DFT results

Calculations on Ir1 Mn3 [#221] with PBEsol yield an electronic DOS in a window of about ±0.2 eV centered on the Fermi energy of 1.423 states/eV per atom, an avg. Fermi velocity vF of 3.322 10⁵ m/s, a spin polarization around the Fermi energy of 7.59 % and a largest local magnetic moment (spin contribution) of 0.288 μB. In experiments on it, the ordered moment is 2.6 μB (L12 (AuCu3 type), for Mn).
With PBEsol, we obtain for C2 Mg2 Nb1 Zr3 [#156] (ordered, space group P3m1, 17% unlike pairs) a calculated Eg of 0.00 eV.
Calculations on Co1 Ir1 Rh1 V1 [#47] with SevenNet-l3i5 (machine-learned potential) yield a G_VRH of 115.7 GPa, an E_VRH of 299.6 GPa, a Poisson's ratio (Hill) of 0.295, a longitudinal wave velocity of the polycrystalline aggregate of 5.571 km/s, a speed of sound (shear waves, polycrystal) of 3.003 km/s and a Debye temperature derived from elastic moduli of 423.3 K.
Calculations on Co9 Cu1 Ti1 W1 [#160] (+1.5% strain along [1-100], no Poisson relaxation) with PBEsol yield a magnetic moment of 0.75 μ_B/atom.
With TPSS, we obtain for Al1 Mo1 Ni1 Ta1 [#216] an electronic DOS in a window of about ±0.2 eV centered on the Fermi energy of 0.465 states/eV per atom and an avg. Fermi velocity vF of 2.293 10⁵ m/s.
With HSE06, we obtain for Sr2CdSb2 [Cmc21] a formation energy per atom of -0.97 eV/atom.
With rVV10, we obtain for MnO3Cl [Cmc21] (at 6 GPa) a mean atomic volume of 13.7 Å3/atom.
With r2SCAN, we obtain for Ba2TbSbO6 [Fm-3m] a magnetic moment of 0.60 μ_B/atom.
With r2SCAN, we obtain for Sc3Cu2Hg [P4/mmm] a mean atomic volume of 18.4 Å3/atom.
With r2SCAN, we obtain for Al3 Cu3 Ir2 [#156] (ε_biax = +1.5% in the (0001) plane) a lattice parameter a of 4.226 Å, a length of lattice vector c of 7.572 Å, a density of 9.303 g/cc, a mean nearest-neighbour (NN) spacing of 2.472 Å, a d_min(Ir–first shell) of 2.440 Å and a longest Ir bond length in the first coordination shell of 2.779 Å.
Calculations on N1 O1 Sb1 [#24] (-3% [001] uniaxial strain) with HSE06 yield a calculated direct gap Eg,dir of 2.915 eV, an orientationally averaged effective hole mass (harmonic average) of 3.341 m_e, a total energy per atom referenced to zero strain of 1.111 meV atom⁻¹ and an applied uniaxial stress (σ > 0 for tension) of -0.559 GPa.
With PBEsol, we obtain for zircon scandium vanadate ((110)-plane biaxial strain: +3%, cell clamped out of plane) (remark: doubtful: two programs disagree under PBEsol) a total energy per atom referenced to zero strain of 21.73 meV atom⁻¹.
With PBEsol, we obtain for Ir1 Sn8 [#189] an electronic DOS in a window of about ±0.2 eV centered on the Fermi energy of 0.487 states/eV per atom.
With PBEsol, we obtain for Fe6 Mo1 Ti5 [#71] (+2.4% [100] uniaxial strain) a mean atomic volume of 12.6 Å3/atom.
Calculations on Pd1 Ta1 [#129] (ε_biax = +1.5% in the (001) plane) with OFR2 yield a mean atomic volume of 16.4 Å3/atom.
Calculations on Hf1 O6 Si1 Zr1 [#156] (lattice parameters set to HfZrTiO6 values) with HSEsol yield a calculated Eg of 3.84 eV.
With vdW-DF-cx, we obtain for Au1 Ca1 Ge1 Zn2 [#107] a mean atomic volume of 18.8 Å3/atom.
With HSE06, we obtain for As1 F6 Rh1 [#148] a density of 4.307 g/cc, a mean nearest-neighbour (NN) spacing of 1.987 Å, a lattice parameter a of 5.299 Å, a length of lattice vector c of 13.88 Å and a mean distance d_avg of the 6 nearest atoms from the As site of 2.027 Å.
With HSE06, we obtain for Zr2PtS6 [P-3m1] a calculated Eg of 1.26 eV.
Calculations on Co5 Fe2 Mn1 Pt2 [#99] with r2SCAN+rVV10 yield an electronic DOS in a window of about ±0.2 eV centered on the Fermi energy of 0.579 states/eV per atom, a spin polarization around the Fermi energy of -37.99 % and a largest local magnetic moment (spin contribution) of 3.161 μB.
Calculations on NaAlSiO4 [I-4] with HSEsol yield a calculated direct gap Eg,dir of 6.725 eV.
Calculations on sulfur [#14] (at p = 3 GPa) with HSE06+D3 yield a lattice parameter a of 10.17 Å, a unit-cell parameter b of 6.975 Å, a length of lattice vector c of 14.49 Å, a density of 2.408 g/cc, a mean nearest-neighbour (NN) spacing of 2.025 Å and a d_min(S–first shell) of 2.022 Å. Measurements on S (phase not stated) at ambient pressure find a density of 2 g/cm³ (293 K, roll sulfur).
With RPA@r2SCAN, we obtain for RbKCdTe [F-43m] (remark: doubtful: it includes the strain energy of another functional's geometry) a formation energy per atom of -0.75 eV/atom.
Calculations on Mo3 Re1 Sn4 W4 [#38] (ε_biax = +1.5% in the (100) plane) with HSE06 yield a calculated Eg of 0.00 eV.